Simulation summary

Q: What does transition-state theory on HSE06-D3(BJ)//r2SCAN+rVV10 with a CCSD(T) cluster correction give for the etch step (*O)3Si(NH2) + HF(g) + HF(g) → (*O)3SiF + HF(g) + NH3(g) (HF replacing NH2, with a second HF as the proton's relay) on NH2-terminated α-cristobalite SiO2(101) at 4.9 NH2 nm⁻² (supercell cross-section 1.63 nm²) (remark: r2SCAN+rVV10 missed its lab check on barriers; the products lie above the transition state; the surface is metastable, as it has a lower form)?
A: The log10 of the rate constant of crossing the barrier in s⁻¹ (from the adsorbed state, 25 °C) is 1.8, the log10 of the rate constant of crossing the barrier in s⁻¹ (from the adsorbed state, 250 °C) is 6.7 and the log10 of the rate constant of crossing the barrier in s⁻¹ (from the adsorbed state, 600 °C) is 9.4.

Task: estimate the rev-vdW-DF2 result for gaseous Cr(C9H12O3)(CO)3 (C9H12O3 has SMILES COc1cc(OC)cc(OC)c1) (from the R3c structure with 2 formula units per primitive unit cell).
Answer: dipole moment 6.13 D, lowest harmonic wavenumber 34 cm-1 and mean Cr-C bond length 2.102 Å

Task: estimate the r2SCAN+rVV10 result for a shorted metal-ferroelectric-metal structure of Pca2_1 ZrO2(001) with Ti-terminated TiN(111) as top and bottom electrodes (8 cation planes thick, rock-salt TiN strained to fit the film, abrupt single-domain model, polarization counted from cubic fluorite, with 1/2 O removed and 1/2 F added for each outermost cation at its top interface, polarized toward the top interface) (remark: not checked against measurements).
Answer: out-of-plane zero-field polarization of the structure in the film's middle (counted from cubic fluorite) 51.2 μC/cm², electric displacement field in the film's middle 50.7 μC/cm², out-of-plane strain in the film's middle (relative to the bulk at the same in-plane lattice) 0.0 % and mean out-of-plane polar cation-anion offset in the bulk 0.29 Å

Q: What does LAK ΔSCF on r2SCAN geometries give for a Zn atom (neighbours O at 1.92, 2.00, 2.05 and 2.07 Å; nearest metal Ga at 2.95 Å; 2.9 Å from the defect) at interstitial H (charge +1; as a hydroxyl; nearest metals Zn at 2.5 Å, Ga at 2.6 Å, In at 2.6 Å, Ga at 2.8 Å and Ga at 2.8 Å) in a-InGaZnO (In:Ga:Zn = 1:4:1) (remark: not checked against measurements; a learned potential made the glass; includes a lasting rearrangement of the glass; without the cell's charged background, about 0.2 eV higher per unit of positive charge)?
A: The core-level Zn 2p binding-energy shift (relative to its element's mean in the defect-free film) is 0.60 eV.

Task: estimate the PBEsol ΔSCF on r2SCAN+rVV10 geometries result for an O atom (in C11H10Co2O5; bonded to C, and to 2 Mo of the surface) of the adsorbed product of the step CCTBA → CO* + C11H10Co2O5* (CCTBA dissociates at its Co-C bond) on clean Mo(110) surface (adsorbed at a surface density of 0.89 × 10¹⁴ per cm²) (remark: not checked against measurements; the product may have lower forms).
Answer: core-level O 1s binding-energy shift (relative to O bonded to C in gaseous CCTBA, after adding the adsorbate-free surface's work function) -3.29 eV

Q: What does rev-vdW-DF2 give for AlH2I on the Al-terminated (100) surface of NiAl (remark: this method missed its lab check on binding energies)?
A: The harmonic free energy of adsorption at 10 Pa (200 °C) is -1.51 eV, the harmonic free energy of adsorption at 10 Pa (300 °C) is -1.24 eV and the harmonic free energy of adsorption at 10 Pa (400 °C) is -0.97 eV.

Q: What does ωB97M-V/SMD//B3LYP-D4 give for solution-phase (water) cleavage of Si-H in cluster SiH2(GeH3)-H representing SiGe, by H2O aided by NH3 (1 M etchant, 3 more waters treated explicitly, associative channel) (remark: this method missed its lab check)?
A: The gas-phase electronic part of the Gibbs energy barrier at 25 °C is 33.3 kJ/mol, the continuum solvation part of the Gibbs energy barrier at 25 °C is 15.6 kJ/mol, the zero-point part of the Gibbs energy barrier at 25 °C is -2.0 kJ/mol, the thermal enthalpy part of the Gibbs energy barrier at 25 °C is -1.5 kJ/mol and the entropic (-TΔS) part of the Gibbs energy barrier at 25 °C is 52.4 kJ/mol.

Task: estimate the PBEsol + Kubo-Greenwood result for amorphous Mo48N12O40 (melt-quenched, atoms at rest) (remark: the same calculation in r2SCAN missed its lab check on glasses; the true value may be far higher, owing to localization; a learned potential made the glass).
Answer: residual resistivity 343 μΩ cm

Task: estimate the r2SCAN+rVV10 result for the reaction Si-OH + HBr → Si-Br + H2O of one molecule with one Si-OH bond in Si36O75H6 model of amorphous SiO2 with a 1:6 OH-to-Si ratio (at one 1.62 Å bond selected for a low transition-state energy, attacked Si coordinated by 4 O, leaving O by 1 H and 1 Si, Si–O–H angle 124°) (remark: this method missed its lab check on reaction energies; the glass is a bond-switching model).
Answer: reaction energy (from the free gas and the empty glass, with the by-product removed to the gas, negative if favourable) 0.18 eV

Q: What does PBE0-D4//rev-vdW-DF2 give for solid Au(CNtBu)(CF3) (CF3 has SMILES F[C-](F)F) (molecular crystal, space group P21/c, 8 formula units per primitive cell, an ordered model of a disordered crystal) (remark: the same calculation in rev-vdW-DF2 missed its lab check on differences between like compounds)?
A: The sublimation enthalpy at 298 K is 98.2 kJ/mol.

Q: What does DD-PBE0 on HSE06 geometries give for Os on Ga's site in wurtzite GaN (P63mc) (charge 0, spin 1/2, about Cs symmetry, nucleus: N with 3 Ga at 1.92 to 1.96 Å and 1 Os at 2.05 Å, 2.05 Å from the atom with the most spin, mean of 2 alike)?
A: The isotropic ¹⁴N hyperfine coupling a is 10.5 MHz, the axial ¹⁴N hyperfine coupling b (A∥ = a + 2b) is 3.04 MHz, the quadrupole coupling eQVzz/h of ¹⁴N is 0.72 MHz and the net spin on the atom (in its Voronoi cell) is 0.060 electrons.

Q: What does rev-vdW-DF2 give for an ordered monolayer of the thiol C12H26S (R-SH → RS* + ½ H2, R = dodecyl) on bare RuAl(110) (3.99 molecules per nm², 1 per cell) (remark: this kind of calculation missed its lab check; r2SCAN+rVV10's magnetism here may be an artefact)?
A: The monolayer thickness (from the uncoated surface's top atom to the molecules', not counting H) is 12.9 Å.

Q: What does G0W0@ωB97X-D3(BJ)//ωB97X-D3(BJ) give for gaseous Si(CF3)2 (name: bis(trifluoromethyl)silicon)?
A: The binding energy of occupied level 1 (counted from the highest, with levels of like energy grouped) is 10.7 eV, the binding energy of occupied level 2 (counted from the highest, with levels of like energy grouped) is 12.4 eV, the binding energy of occupied level 3 (counted from the highest, with levels of like energy grouped) is 15.4 eV, the binding energy of occupied level 4 (counted from the highest, with levels of like energy grouped) is 15.8 eV, the binding energy of occupied level 5 (counted from the highest, with levels of like energy grouped) is 15.8 eV and the binding energy of occupied level 6 (counted from the highest, with levels of like energy grouped) is 16.2 eV.

Q: What does optB88-vdW//rev-vdW-DF2 give for an overlayer of NH3 on Al-terminated Ni2Al3(10-11) (cell cross-section 1.21 nm^2) (remark: not checked against measurements)?
A: The mean adsorption energy per adsorbate (negative if bound) (0.8 per nm²) is -1.12 eV, the mean adsorption energy per adsorbate (negative if bound) (4.1 per nm²) is -0.94 eV, the mean adsorption energy per adsorbate (negative if bound) (5.8 per nm²) is -0.78 eV and the mean adsorption energy per adsorbate (negative if bound) (8.3 per nm²) is -0.59 eV.

Task: estimate the hybrid DFT (HSE06) result for a near-interface O interstitial at Al2O3 on GaN(0001) (0.0 Å into the GaN from interface 2, the N face, (000-1), of GaN against Al2O3, bonded to 3 Ga at charge +2, bonded to 3 Al at charge -2) (remark: one site in one model; includes a wider rearrangement of the stack; the defect moves or rebonds away from this site; its depth differs with its charge; this method missed its lab check).
Answer: transition level above valence band of GaN (+2/0) 1.35 eV, transition level below conduction band of GaN (+2/0) 1.86 eV, transition level above valence band of amorphous Al2O3 (+2/0) 2.79 eV and transition level below conduction band of amorphous Al2O3 (+2/0) 2.65 eV

Task: estimate the rev-vdW-DF2 result for the band of the N-H stretch of weakly hydrogen-bonded NH bonded to two Si (one mode per cell) at the reacting site after the step N-H* + Hf(NMe2)4 → N-Hf(NMe2)3* + HNMe2 on a-Si3N4 surface (4.3 NH2 nm⁻², 4.3 NH nm⁻²) (supercell cross-section 1.2 nm²) (remark: one small patch, and a learned potential made the glass; the product may have lower forms).
Answer: mean length of the stretching bonds 1.018 Å